{"formula": "3C-silicon carbide", "sg": "F4̄3m", "case": "Si-site Mn (MnSi), q = +1, S = 2/2, without phonon–carrier scattering, n_def = 1×10²⁰ cm⁻³", "xc": "r²SCAN + T-matrix and Boltzmann transport", "remark": "this method missed its lab check on dopants that give free carriers; the defect's scattering is probably a little low; leaves out scattering by the defect's spin or reorientation; may not be converged in the phonon mesh", "200 K lattice thermal conductivity [W/mK]": 436, "400 K lattice thermal conductivity [W/mK]": 210, "600 K lattice thermal conductivity [W/mK]": 144}